## monoclinic hafnia, pair made of a La-on-Hf substitution and an Al-on-Hf substitution (La(Hf)–Al(Hf))
HSE results
remark: the host may rearrange around Al_Hf–La_Hf(0)
metastable acceptor ionization energy (0/-): 1.70 eV
metastable (0/-) CTL below the CBM: 3.98 eV